Computed values

formula  symmetry  method  remark  E_surf [J/m²]  measured
(110) rutile-type ZrO2 surface  No. 136  r²SCAN  -  1.12  ZrO2 (amorphous): mean surface energy 0.7 J/m² (surface enthalpy, derived from calorimetric data)
(110) ThSeS surface  No. 216  r²SCAN+rVV10  -  0.72  -
(100) Cs2NdIO6 surface  No. 225  r²SCAN+rVV10  -  0.91  -
(001) LiBaGaP2 surface  No. 119  r²SCAN  may be polar  1.56  -